## elemental ruthenium (P63/mmc), Ga solute–vacancy exchange jump into a neighboring Ru site, jump vector (0.33, 0.67, 0.5) in fractional coordinates, jump length 2.64 Å
RPBE + a wind-force scattering model results
remark: the same calculation in r2SCAN missed its lab check; its sign is often wrong in transition metals
electron-wind coefficient K = Z*_wind ρ for current along the jump (negative for a push along the electron flow): 70 μΩ cm